First-principles data

We ran r²SCAN on a Ga atom (bonded to 4 O; 2.41 Å from the defect) at interstitial H (charge +1; as a hydroxyl; nearest metals Zn at 2.4 Å, Ga at 2.4 Å, Zn at 2.6 Å, In at 2.7 Å and Ga at 3.3 Å) in amorphous InGaZnO_x (In/Ga/Zn molar ratio 1/1/4) (remark: not checked against measurements; a learned potential made the glass; includes a lasting rearrangement of the glass; without the cell's charged background, about 0.2 eV higher per unit of positive charge; with the core hole its sign may differ) and found that its initial-state Ga 1s binding-energy shift (relative to its element's mean in the defect-free film) is 0.40 eV and its initial-state Ga 1s binding-energy shift (relative to the same atom without the defect) is 0.35 eV. We ran r²SCAN on a Ga atom (bonded to 4 O; 3.75 Å from the defect) at interstitial H (charge +1; as a hydroxyl; nearest metals Ga at 2.5 Å, In at 2.6 Å, Ga at 2.7 Å, Ga at 2.8 Å and In at 3.2 Å) in amorphous In-Ga oxide (In:Ga = 1:2) (remark: not checked against measurements; a learned potential made the glass; without the cell's charged background, about 0.2 eV higher per unit of positive charge; with the core hole its sign may differ) and found that its initial-state Ga 1s binding-energy shift (relative to its element's mean in the defect-free film) is -0.14 eV and its initial-state Ga 1s binding-energy shift (relative to the same atom without the defect) is 0.06 eV. We ran r²SCAN on a Ga atom (neighbours O at 1.83, 1.84, 1.85 and 1.85 Å; nearest metal Zn at 2.90 Å; 2.33 Å from the defect) at an O vacancy (charge +2; the missing O was bonded to 1 In, 2 Ga and 1 Zn; nearest metals In at 2.0 Å, Ga at 2.3 Å, Zn at 2.4 Å, Ga at 2.4 Å and In at 2.7 Å) in amorphous In-Ga-Zn oxide (In:Ga:Zn = 1:3:2) (remark: not checked against measurements; a learned potential made the glass; includes a lasting rearrangement of the glass; without the cell's charged background, about 0.2 eV higher per unit of positive charge; with the core hole its sign may differ) and found that its initial-state Ga 1s binding-energy shift (relative to its element's mean in the defect-free film) is 0.15 eV and its initial-state Ga 1s binding-energy shift (relative to the same atom without the defect) is 0.29 eV. We ran r²SCAN on a Ga atom (bonded to 5 O; 2.90 Å from the defect) at an O vacancy holding two H (charge +2; as one H on metal and a hydroxyl; the missing O was bonded to 3 Ga; nearest metals Ga at 1.8 Å, Ga at 2.0 Å, Ga at 2.2 Å, Ga at 3.1 Å and Zn at 3.6 Å) in amorphous Ga-Zn mixed oxide with a molar Ga-to-Zn ratio of 5:1 (remark: not checked against measurements; a learned potential made the glass; without the cell's charged background, about 0.2 eV higher per unit of positive charge; with the core hole its sign may differ) and found that its initial-state Ga 1s binding-energy shift (relative to its element's mean in the defect-free film) is -0.05 eV and its initial-state Ga 1s binding-energy shift (relative to the same atom without the defect) is 0.08 eV. We ran r²SCAN on a Ga atom (neighbours O at 1.84, 1.85 and 1.88 Å; H at 1.66 Å; nearest metal Ga at 3.10 Å; 1.66 Å from the defect) at an O vacancy holding one H (charge +1; as H on metal; the missing O was bonded to 3 Ga; nearest metals Ga at 1.7 Å, Ga at 2.1 Å, Ga at 2.2 Å, Ga at 3.4 Å and Ga at 3.6 Å) in amorphous In-Ga oxide (In:Ga = 1:5) (remark: not checked against measurements; a learned potential made the glass; the structure isn't a minimum in HSE06; without the cell's charged background, about 0.2 eV higher per unit of positive charge; with the core hole its sign may differ) and found that its initial-state Ga 1s binding-energy shift (relative to its element's mean in the defect-free film) is 0.87 eV and its initial-state Ga 1s binding-energy shift (relative to the same atom without the defect) is 1.01 eV. We ran r²SCAN on a Ga atom (bonded to 4 O; to 5 O without the defect; 3.43 Å from the defect) at interstitial H (charge -1; as a hydroxyl; nearest metals Ga at 2.4 Å, In at 2.8 Å, In at 3.0 Å, In at 3.2 Å and Ga at 3.2 Å) in amorphous In-Ga-Zn oxide (In:Ga:Zn = 3:2:1) (remark: not checked against measurements; a learned potential made the glass; it may ionize in a larger cell; metals trap two of the electrons, and in HSE06 such forms are almost never as stable as charge +1; includes a lasting rearrangement of the glass; without the cell's charged background, about 0.2 eV higher per unit of positive charge; with the core hole its sign may differ) and found that its initial-state Ga 1s binding-energy shift (relative to its element's mean in the defect-free film) is -0.20 eV and its initial-state Ga 1s binding-energy shift (relative to the same atom without the defect) is -0.02 eV. When a Ga atom (bonded to 4 O; 3.30 Å from the defect) at interstitial H (charge +1; as a hydroxyl; nearest metals Zn at 2.3 Å, Ga at 2.4 Å, Zn at 2.8 Å, Ga at 3.0 Å and Ga at 3.1 Å) in amorphous Ga-Zn oxide (Ga:Zn = 2:1) is calculated with r²SCAN (remark: not checked against measurements; a learned potential made the glass; without the cell's charged background, about 0.2 eV higher per unit of positive charge; with the core hole its sign may differ), the initial-state Ga 1s binding-energy shift (relative to its element's mean in the defect-free film) is -0.10 eV and the initial-state Ga 1s binding-energy shift (relative to the same atom without the defect) is -0.03 eV. We ran r²SCAN on a Ga atom (bonded to 4 O; 2.67 Å from the defect) at interstitial H (charge -1; as a hydroxyl; nearest metals Zn at 2.5 Å, Zn at 2.5 Å, In at 2.7 Å, Ga at 2.7 Å and Zn at 3.2 Å) in amorphous InGaZnO_x (In/Ga/Zn molar ratio 2/1/3) (remark: not checked against measurements; a learned potential made the glass; it may ionize in a larger cell; metals trap two of the electrons, and in HSE06 such forms are almost never as stable as charge +1; without the cell's charged background, about 0.2 eV higher per unit of positive charge; with the core hole its sign may differ) and found that its initial-state Ga 1s binding-energy shift (relative to its element's mean in the defect-free film) is 0.14 eV and its initial-state Ga 1s binding-energy shift (relative to the same atom without the defect) is -0.02 eV. When a Ga atom (bonded to 4 O; 3.98 Å from the defect) at an O vacancy (charge 0; the missing O was bonded to 1 In and 2 Ga; nearest metals Ga at 1.5 Å, In at 1.9 Å, Ga at 2.4 Å, Ga at 3.3 Å and Ga at 3.7 Å) in amorphous In-Ga-Zn oxide (In:Ga:Zn = 2:3:1) is calculated with r²SCAN (remark: not checked against measurements; a learned potential made the glass; with the core hole its sign may differ), the initial-state Ga 1s binding-energy shift (relative to its element's mean in the defect-free film) is -0.36 eV and the initial-state Ga 1s binding-energy shift (relative to the same atom without the defect) is -0.04 eV. When a Ga atom (bonded to 4 O; 3.85 Å from the defect) at an O vacancy with one H 3.9 Å away (charge -1; as H on metal; the missing O was bonded to 2 Ga and 1 Zn; the metals nearest to the vacant site are Ga at 1.3 Å, Ga at 2.1 Å, In at 2.1 Å, Ga at 3.3 Å and Ga at 3.4 Å) in amorphous InGaZnO_x (In/Ga/Zn molar ratio 1/2/1) is calculated with r²SCAN (remark: not checked against measurements; a learned potential made the glass; metals trap two of the electrons, and in HSE06 such forms are almost never as stable as charge +1; without the cell's charged background, about 0.2 eV higher per unit of positive charge; with the core hole its sign may differ), the initial-state Ga 1s binding-energy shift (relative to its element's mean in the defect-free film) is -0.46 eV and the initial-state Ga 1s binding-energy shift (relative to the same atom without the defect) is -0.04 eV. When a Ga atom (bonded to 5 O; 3.25 Å from the defect) at interstitial H (charge -1; as H on metal; nearest metals Ga at 1.6 Å, Ga at 2.5 Å, Ga at 3.0 Å, Ga at 3.2 Å and Ga at 3.3 Å) in am-Ga₂O₃ is calculated with r²SCAN (remark: not checked against measurements; a learned potential made the glass; usually not the lowest form at this charge; includes a lasting rearrangement of the glass; without the cell's charged background, about 0.2 eV higher per unit of positive charge; with the core hole its sign may differ), the initial-state Ga 1s binding-energy shift (relative to its element's mean in the defect-free film) is -0.23 eV and the initial-state Ga 1s binding-energy shift (relative to the same atom without the defect) is -0.24 eV. When a Ga atom (bonded to 4 O; 2.64 Å from the defect) at an O vacancy holding two H (charge 0; as two H on metals; the missing O was bonded to 1 In, 1 Ga and 1 Zn; nearest metals Ga at 1.7 Å, Zn at 2.1 Å, In at 2.3 Å, Ga at 3.3 Å and Ga at 3.7 Å) in amorphous InGaZnO_x (In/Ga/Zn molar ratio 1/4/1) is calculated with r²SCAN (remark: not checked against measurements; a learned potential made the glass; with the core hole its sign may differ), the initial-state Ga 1s binding-energy shift (relative to its element's mean in the defect-free film) is 0.02 eV and the initial-state Ga 1s binding-energy shift (relative to the same atom without the defect) is 0.16 eV.